Simulation summary

At the TASK level, Br_S (site 2 of 4) in S6 Sn3 Te2 Zr1 (space group Cm, #8) (site fraction 1/12) shows an electronic DOS in a window of about ±0.4 eV centered on the Fermi energy of 0.210 states/eV per atom.

According to HSE06, a (110)-oriented surface of S2 Sb6 Te7 (space group C2/m, #12) (8.2 Å slab) has a specific surface energy of 0.13 J m⁻².

At the optPBE-vdW level, a freestanding sheet of Cl1 S1 V1 (space group C2/m, #12) (1L) shows a net magnetization of 0.67 Bohr magnetons per atom.

According to PET-OMat-S (machine-learned potential), neutral V_Ni (13-fold site) in Au4 Ni3 (space group I4/mmm, #139) (supercell of 35 atoms, under nickel-rich conditions) has a defect formation enthalpy ΔHf of 0.65 eV.

At the vdW-DF2 level, neutral V_Si (site 2 of 2) in Ge2 Si2 Ta1 Ti3 (space group Pmm2, #25) (supercell of 32 atoms) shows an electronic DOS in a window of about ±0.4 eV centered on the Fermi energy of 0.666 states/eV per atom.

According to r2SCAN+SOC, a (110)-oriented surface of Ge1 Rh2 Si1 Sr1 (space group P4/nmm, #129) (6.3 Å slab) has an electronic DOS in a window of about ±0.2 eV centered on the Fermi energy of 0.590 states/eV per atom.

At the PBEsol level, Si substituting for Ga (10-fold site) in ScFeGa3 (space group Pm-3m) (1 in 18) shows an electronic DOS in a window of about ±0.4 eV centered on the Fermi energy of 0.525 states/eV per atom, a total magnetic moment per cell of 0.000 μ_B and a largest local spin magnetic moment μ_spin of 0.000 μ_B.

At the r²SCAN level, Hf2 Mg1 Ni2 (space group P4/mbm, #127) shows a lattice constant a of 7.249 Å, a c of 3.171 Å, a ρ of 9.939 g/cm^3, a mean nearest-neighbour distance of 2.671 Å and a shortest interatomic distance of 2.596 Å.